Computed values

Ti5Ta2FeCo2 (space group P4/mbm) by r2SCAN => bare plasma frequency ωpl 2.98 eV, rms Fermi velocity ⟨v_F²⟩^(1/2) 2.27 ×10⁵ m/s, electrical resistivity times electron MFP 14.2 ×10⁻¹⁶ Ω m², smallest principal plasma frequency 1.92 eV, ħω_p (max) 4.40 eV, ρ0λ along the best axis 7.07 ×10⁻¹⁶ Ω m²
Ta2Ir2Au (space group #127) by r2SCAN => bare plasma frequency ωpl 4.35 eV, rms Fermi velocity ⟨v_F²⟩^(1/2) 4.72 ×10⁵ m/s, electrical resistivity times electron MFP 13.5 ×10⁻¹⁶ Ω m², smallest principal plasma frequency 4.10 eV, ħω_p (max) 4.80 eV, ρ0λ along the best axis 9.77 ×10⁻¹⁶ Ω m²
Co3InSn5 (space group #191) by r2SCAN => bare plasma frequency ωpl 3.95 eV, rms Fermi velocity ⟨v_F²⟩^(1/2) 4.42 ×10⁵ m/s, electrical resistivity times electron MFP 15.3 ×10⁻¹⁶ Ω m², smallest principal plasma frequency 3.77 eV, ħω_p (max) 4.28 eV, ρ0λ along the best axis 13.6 ×10⁻¹⁶ Ω m²
MnFeIrAl (space group #216) by r2SCAN => bare plasma frequency ωpl 3.53 eV, rms Fermi velocity ⟨v_F²⟩^(1/2) 3.84 ×10⁵ m/s, electrical resistivity times electron MFP 16.2 ×10⁻¹⁶ Ω m²
TaVRh2 (space group #123) by r2SCAN => bare plasma frequency ωpl 4.41 eV, rms Fermi velocity ⟨v_F²⟩^(1/2) 4.55 ×10⁵ m/s, electrical resistivity times electron MFP 12.8 ×10⁻¹⁶ Ω m², smallest principal plasma frequency 3.19 eV, ħω_p (max) 4.91 eV, ρ0λ along the best axis 10.4 ×10⁻¹⁶ Ω m²
Sc4GeAsSe2 (space group #10) by r2SCAN => bare plasma frequency ωpl 3.72 eV, rms Fermi velocity ⟨v_F²⟩^(1/2) 6.54 ×10⁵ m/s, electrical resistivity times electron MFP 23.5 ×10⁻¹⁶ Ω m², smallest principal plasma frequency 3.60 eV, ħω_p (max) 3.79 eV, ρ0λ along the best axis 22.7 ×10⁻¹⁶ Ω m²
KLi2Cu2As2 (space group #166) by r2SCAN => bare plasma frequency ωpl 3.92 eV, rms Fermi velocity ⟨v_F²⟩^(1/2) 8.30 ×10⁵ m/s, electrical resistivity times electron MFP 27.0 ×10⁻¹⁶ Ω m², smallest principal plasma frequency 0.09 eV, ħω_p (max) 4.80 eV, ρ0λ along the best axis 18.0 ×10⁻¹⁶ Ω m²
V2Si (space group #62) by r2SCAN => bare plasma frequency ωpl 3.24 eV, rms Fermi velocity ⟨v_F²⟩^(1/2) 3.24 ×10⁵ m/s, electrical resistivity times electron MFP 15.8 ×10⁻¹⁶ Ω m², smallest principal plasma frequency 2.80 eV, ħω_p (max) 3.65 eV, ρ0λ along the best axis 12.8 ×10⁻¹⁶ Ω m²
Ta6Co16Si7 (space group Fm-3m) by r2SCAN => bare plasma frequency ωpl 1.35 eV, rms Fermi velocity ⟨v_F²⟩^(1/2) 1.00 ×10⁵ m/s, electrical resistivity times electron MFP 31.2 ×10⁻¹⁶ Ω m²
MnRuRh4 (space group #123) by r2SCAN => bare plasma frequency ωpl 4.85 eV, rms Fermi velocity ⟨v_F²⟩^(1/2) 3.43 ×10⁵ m/s, electrical resistivity times electron MFP 7.87 ×10⁻¹⁶ Ω m², smallest principal plasma frequency 2.39 eV, ħω_p (max) 5.69 eV, ρ0λ along the best axis 5.76 ×10⁻¹⁶ Ω m²
SrCaN (space group #11) by r2SCAN+rVV10 => bare plasma frequency ωpl 2.66 eV, rms Fermi velocity ⟨v_F²⟩^(1/2) 5.08 ×10⁵ m/s, electrical resistivity times electron MFP 35.3 ×10⁻¹⁶ Ω m², smallest principal plasma frequency 0.92 eV, ħω_p (max) 3.22 eV, ρ0λ along the best axis 23.8 ×10⁻¹⁶ Ω m²
InBi5 (space group #65) by r2SCAN+rVV10 => bare plasma frequency ωpl 6.33 eV, rms Fermi velocity ⟨v_F²⟩^(1/2) 9.06 ×10⁵ m/s, electrical resistivity times electron MFP 11.8 ×10⁻¹⁶ Ω m², smallest principal plasma frequency 5.59 eV, ħω_p (max) 6.70 eV, ρ0λ along the best axis 10.8 ×10⁻¹⁶ Ω m²
BaPdZn2 (space group #166) by r2SCAN => bare plasma frequency ωpl 4.77 eV, rms Fermi velocity ⟨v_F²⟩^(1/2) 6.34 ×10⁵ m/s, electrical resistivity times electron MFP 15.4 ×10⁻¹⁶ Ω m², smallest principal plasma frequency 2.64 eV, ħω_p (max) 5.54 eV, ρ0λ along the best axis 12.1 ×10⁻¹⁶ Ω m²
Ca4RuGa (space group #15) by r2SCAN => bare plasma frequency ωpl 2.51 eV, rms Fermi velocity ⟨v_F²⟩^(1/2) 4.32 ×10⁵ m/s, electrical resistivity times electron MFP 36.7 ×10⁻¹⁶ Ω m², smallest principal plasma frequency 1.43 eV, ħω_p (max) 3.79 eV, ρ0λ along the best axis 17.5 ×10⁻¹⁶ Ω m²
Sc6CoSb2 (space group #189) by r2SCAN => bare plasma frequency ωpl 2.02 eV, rms Fermi velocity ⟨v_F²⟩^(1/2) 2.40 ×10⁵ m/s, electrical resistivity times electron MFP 31.2 ×10⁻¹⁶ Ω m², smallest principal plasma frequency 1.51 eV, ħω_p (max) 2.77 eV, ρ0λ along the best axis 17.2 ×10⁻¹⁶ Ω m²
Ca3Si (space group #62) by r2SCAN => bare plasma frequency ωpl 0.69 eV, rms Fermi velocity ⟨v_F²⟩^(1/2) 1.78 ×10⁵ m/s, electrical resistivity times electron MFP 207 ×10⁻¹⁶ Ω m², smallest principal plasma frequency 0.46 eV, ħω_p (max) 0.86 eV, ρ0λ along the best axis 145 ×10⁻¹⁶ Ω m²
Ti2PdAl8 (space group #123) by r2SCAN => bare plasma frequency ωpl 3.81 eV, rms Fermi velocity ⟨v_F²⟩^(1/2) 4.18 ×10⁵ m/s, electrical resistivity times electron MFP 15.5 ×10⁻¹⁶ Ω m², smallest principal plasma frequency 2.71 eV, ħω_p (max) 4.26 eV, ρ0λ along the best axis 13.1 ×10⁻¹⁶ Ω m²
Y2CoGe3 (space group Cm) by r2SCAN => bare plasma frequency ωpl 2.84 eV, rms Fermi velocity ⟨v_F²⟩^(1/2) 3.51 ×10⁵ m/s, electrical resistivity times electron MFP 21.9 ×10⁻¹⁶ Ω m², smallest principal plasma frequency 2.24 eV, ħω_p (max) 3.19 eV, ρ0λ along the best axis 17.2 ×10⁻¹⁶ Ω m²
Li8SrCd4 (space group #139) by r2SCAN => bare plasma frequency ωpl 5.26 eV, rms Fermi velocity ⟨v_F²⟩^(1/2) 7.08 ×10⁵ m/s, electrical resistivity times electron MFP 13.5 ×10⁻¹⁶ Ω m², smallest principal plasma frequency 4.45 eV, ħω_p (max) 6.59 eV, ρ0λ along the best axis 9.41 ×10⁻¹⁶ Ω m²
Fe4Rh5Cu (space group #123) by r2SCAN => bare plasma frequency ωpl 4.98 eV, rms Fermi velocity ⟨v_F²⟩^(1/2) 5.81 ×10⁵ m/s, electrical resistivity times electron MFP 15.5 ×10⁻¹⁶ Ω m², smallest principal plasma frequency 4.58 eV, ħω_p (max) 5.17 eV, ρ0λ along the best axis 13.1 ×10⁻¹⁶ Ω m²
Ru3GaGe2 (space group #123) by r2SCAN => bare plasma frequency ωpl 6.24 eV, rms Fermi velocity ⟨v_F²⟩^(1/2) 9.07 ×10⁵ m/s, electrical resistivity times electron MFP 11.8 ×10⁻¹⁶ Ω m², smallest principal plasma frequency 5.69 eV, ħω_p (max) 6.49 eV, ρ0λ along the best axis 10.9 ×10⁻¹⁶ Ω m²
TiVGa (space group #129) by r2SCAN => bare plasma frequency ωpl 3.56 eV, rms Fermi velocity ⟨v_F²⟩^(1/2) 3.36 ×10⁵ m/s, electrical resistivity times electron MFP 13.6 ×10⁻¹⁶ Ω m², smallest principal plasma frequency 1.94 eV, ħω_p (max) 4.14 eV, ρ0λ along the best axis 10.2 ×10⁻¹⁶ Ω m²
WMo2PtN (space group #123) by r2SCAN => bare plasma frequency ωpl 5.64 eV, rms Fermi velocity ⟨v_F²⟩^(1/2) 5.02 ×10⁵ m/s, electrical resistivity times electron MFP 8.04 ×10⁻¹⁶ Ω m², smallest principal plasma frequency 5.46 eV, ħω_p (max) 5.73 eV, ρ0λ along the best axis 7.81 ×10⁻¹⁶ Ω m²
Ti6Pd7Al16 (space group #225) by r2SCAN => bare plasma frequency ωpl 2.68 eV, rms Fermi velocity ⟨v_F²⟩^(1/2) 3.87 ×10⁵ m/s, electrical resistivity times electron MFP 30.4 ×10⁻¹⁶ Ω m²